Computed values

compound & space group & system & functional & remark & formation energy [eV] \\
\hline
scandium indium aluminum nitride (ScInAl$_6$N$_8$) & P3m1, trigonal & neutral V$_\text{Al}$ (site 3 of 6), 48-atom cell, μ$_i$ = μ$_i$(pure element) & PBEsol & - & 9.22 \\
Nb$_2$Sn intermetallic & I4/mmm, tetragonal & neutral V$_\text{Sn}$, 27-atom supercell, Nb-rich conditions & r2SCAN+D3(BJ)-ATM+SOC & doubtful: it includes the strain energy of another functional's geometry & 3.23 \\
Zn$_7$S$_2$Se$_5$ & Cm, monoclinic & neutral V$_\text{Zn}$ (site 6 of 7), 42-atom cell, μ$_i$ = μ$_i$(pure element) & PET-OMat-S+D3(BJ) (machine-learned potential) & - & 3.60 \\
barium rhodium phosphide (BaRh$_2$P$_2$) & I4/mmm, tetragonal & neutral Rh$_\text{P}$, 25-atom cell, μ$_i$ = μ$_i$(pure element) & MACE-MPA-0 (machine-learned potential) & - & 1.97 \\